Simulation summary

LAK on r2SCAN geometries gives an In atom (bonded to 5 O; 2.56 Å from the defect) at interstitial H (charge +1; as a hydroxyl; nearest metals In at 2.6 Å, Zn at 2.6 Å, Ga at 2.7 Å, In at 2.8 Å and Zn at 2.8 Å) in amorphous InGaZnO4 with a low mass density of 5.24 g cm⁻³ (remark: such values missed their lab check, which had only other elements; a learned potential made the glass) a ¹¹⁵In quadrupole coupling C_Q (eQV_zz/h) of -200 MHz.